DFT results

Task: estimate the r2SCAN+rVV10 result for Mg3SeS2 (#164).
Answer: ΔHf -1.6 eV atom⁻¹

Q: What does r2SCAN+rVV10 give for BiTeSe4 (P2/m)?
A: The ΔHf is -0.1 eV atom⁻¹.